Simulation summary

According to GFN1-xTB (tight binding), Ti3ZrO8 (space group P2) (remark: without LO-TO splitting) has a top optical phonon of 698 cm⁻¹.
According to PBE+D3(BJ), In4TeSeS2 (space group P3m1) (remark: without LO-TO splitting) has a top optical phonon of 263 cm⁻¹.